Task: estimate the GLLB-SC result for GaSbSe3 [Cc].
Answer: average electron effective mass 0.59 mₑ

Task: estimate the RPBE result for Ba2AgAuBi2 [P-6m2] (1 + 1 superlattice).
Answer: cell volume per atom 35 Å³ per atom

Task: estimate the PBE+D3(BJ) result for ZrSSe [P3m1].
Answer: density ρ 4.849 g/cc, average nearest-neighbor distance 2.598 angstrom, unit-cell edge length a 3.686 angstrom, unit-cell parameter c 5.885 angstrom and average distance d_avg from Zr to the 6 nearest atoms 2.622 angstrom

Task: estimate the PBEsol+D3(BJ) result for a 2D slab of GaSe (bilayer, 180° twist, Se on top of Se).
Answer: electron affinity 3.6 eV

In the lab, RbCl (NaCl type, Fm-3m) shows a band gap of 8.2 eV.
Q: What does DFT (LDA) give for RbCl [Pm-3m]?
A: The theoretical band gap E_g is 5.1 eV.

Task: estimate the DFT-PBE result for HfZrMo2N4 [P-6m2] (1 + 1 superlattice).
Answer: D(E) averaged from about 0.4 eV below to about 0.4 eV above E_F 0.290 states/eV per atom

Q: What does DFT-PBE give for CoNiPd [P3m1]?
A: The net magnetization is 0.9 μB/atom.

Task: estimate the PBE+D3(BJ) result for NbMoSe2S2 [P-6m2] ((4,4) superlattice).
Answer: density ρ 5.925 g/cc, average nearest-neighbor distance 2.485 angstrom, unit-cell edge length a 3.285 angstrom, unit-cell parameter c 24.64 angstrom, average distance d_avg from Se to the 3 nearest atoms 2.556 angstrom and average distance d_avg from S to the 3 nearest atoms 2.438 angstrom

Task: estimate the HSE06@PBE result for a sheet of PbBr2 (two layers, turned 180°, Br over a deeper Br).
Answer: theoretical minimum vertical band gap 3.605 eV

Q: What does optB88-vdW give for Al2VSbO8 [P3m1] ((2,2) superlattice)?
A: The cell volume per atom is 23 Å³ per atom.

Q: What does DFT-PBEsol give for ordered BaZr0.5Ti0.5O3 [P4/mmm] ((2,2) superlattice)?
A: The cell volume per atom is 14 Å³ per atom.

Task: estimate the PBE+D3(BJ) result for a 2D slab of MoSe2 (two monolayers in the same orientation, selenium above molybdenum) (remark: doubtful).
Answer: electron affinity 4.0 eV

Task: estimate the DFT-PBE result for ordered Hf0.5Zr0.5 [P-3m1] ((2,2) superlattice).
Answer: density ρ 9.768 g/cc, average nearest-neighbor distance 3.143 angstrom, unit-cell edge length a 3.214 angstrom, unit-cell parameter c 10.25 angstrom, average distance d_avg from Hf to the 12 nearest atoms 3.179 angstrom and average distance d_avg from Zr to the 12 nearest atoms 3.199 angstrom

Task: estimate the PET-OMat-S (machine-learned potential) result for TiWCo4Al2 [P4/mmm] ((1,1) superlattice).
Answer: cell volume per atom 13 Å³ per atom

Task: estimate the DFT-PBEsol result for NaAgCl2 [P4/mmm] ((3,3) superlattice).
Answer: enthalpy of formation -1.1 eV/atom

Task: estimate the PBE+D3(BJ) result for a 2D slab of MoSeTe.
Answer: enthalpy of formation -0.3 eV/atom